First-principles data

CaSnTe₂ in C2/c, No. 15, gap: HSE06, wavelength: 1064, thickness: 500; r2SCAN with spin-orbit coupling, by independent particles and with the shift to HSE06's gap, at 1064 nm; refractive index n at 1064 nm with SOC (below the direct band gap): 3.99; refractive-index anisotropy Δn at 1064 nm (when below the direct energy gap, including spin-orbit effects): 0.084